crystal, symmetry, case, functional, remark, result
YSc₂In₂N₅, "R-3m, #166", -, GGA-PBEsol, -, lattice constant a 3.293 Å; lattice constant c 39.29 Å
Ge₃Sn₃N₈, "P-6, #174", -, GGA-PBEsol, -, mean electron effective mass 0.16 electron masses
Ga₄AlBi₅, "Imm2, #44", "(100) facet, film 6.7 angstroms in thickness", GGA-PBEsol, -, surface energy 0.43 J/m²
Ga₂AsSb, "P3m1, #156", "(11-20) facet, film 4.2 angstroms in thickness", r²SCAN, -, surface energy 0.43 J/m²
Sr2Si, Pnma, "(010) surface, 10.2 Å film", GGA-PBEsol, -, calculated band gap 0.16 eV
Sb₄Se₃Te₂S, "Cm, #8", -, HSE, "doubtful: the step to a band edge, which was taken from another method's bands, may not hold here", calculated band gap 0.23 eV
L12 Pd3Fe, Pm-3m, "(111) surface, 6.6 Å film", SevenNet-l3i5 (machine-learned potential), -, surface energy 1.32 J/m²
Ga₂AlP₃, "P3m1, #156", "(11-20) facet, film 5.8 angstroms in thickness", HSE06@PBE, -, calculated band gap 1.05 eV
Pt3SSe5, P3m1, "neutral Pt vacancy (site 2 of 3), 36-atom cell", optB88-vdW, -, density of states within about 0.4 eV of the Fermi level 0.334 states/eV per atom
CoNi3Ag4Cu8, P3m1, -, PET-OMat-S (machine-learned potential), -, bulk modulus 134 GPa
Ta₂RuCo, "P4/mmm, #123", "(110) facet, film 8.5 angstroms in thickness", r²SCAN, -, work function 4.51 eV
B2 LiMg, -, -, GGA-PBEsol, -, density of states within about 0.4 eV of the Fermi level 0.415 states/eV per atom